{"formula": "free-standing HfO2 slab (parent phase: monoclinic P21/c, orientation: (111), cation layers: 5)", "case": "with 4 × (O replaced by 2 F) on each face per 49 Å² cell", "xc": "r2SCAN+rVV10", "remark": "not checked against measurements; the k-mesh can miss a band edge", "electron affinity from the bulk CBM, averaged over both surfaces [eV]": 5.41}
{"formula": "freestanding (100)-oriented tetragonal ZrO2 (P42/nmc) thin film with a thickness of 8 cation layers", "case": "indexed on a 3.6 × 3.6 × 5.2 Å cell, with 3 HF taken up on each face per 37 Å² cell", "xc": "one-shot HSE06 on r2SCAN+rVV10 orbitals and geometries", "remark": "not checked against measurements; it may have no barrier to the lower form; sensitive to the arrangement of H; only metastable; the k-mesh can miss a band edge", "EA (bulk band edge, higher-vacuum-level surface) [eV]": 2.79, "electron affinity χ of the lower-E_vac face, referenced to the bulk conduction band minimum [eV]": 2.45}
{"formula": "free-standing Hf0.5Zr0.5O2 slab (parent phase: polar orthorhombic Pca21, orientation: (111), cation layers: 5)", "case": "polar axis c, Hf and Zr in alternate planes, bare", "xc": "one-shot HSE06 on r2SCAN+rVV10 orbitals and geometries", "remark": "not checked against measurements; the k-mesh can miss a band edge", "E_vac − E_CBM(bulk) at the positive polar face [eV]": 1.33, "bulk-referenced electron affinity (negative polarization face) [eV]": 3.23}